Computed values

hydroxylated monoclinic HfO2(-111) surface (2.3 terminal OH/nm², 2.3 bridging OH/nm²), F atom (in F3S; bonded to S; F-S 1.59 Å; one of 2 alike) of reacted SF4 (split into F3S (on O) and F (on Hf)), adsorption density 0.76 nm⁻² | HSE06 ΔSCF on r2SCAN+rVV10 geometries (remark: not checked against measurements; other products may be lower) | ΔBE F 1s vs. gaseous SF4 reference averaged over 4 F atoms bonded to S: -1.50 eV
amorphous SiO2 with 4.1 OH per nm², F atom (bonded to Ta; F-Ta 1.84 Å) of intact adsorbed TaF5, coverage 0.69 per nm² | HSE06 ΔSCF on r2SCAN+rVV10 geometries (remark: not checked against measurements; one small patch, and a learned potential made the glass; the surface is metastable, as it has a lower form) | ΔBE F 1s vs. gaseous TaF5 reference averaged over 5 F atoms bonded to Ta: -1.03 eV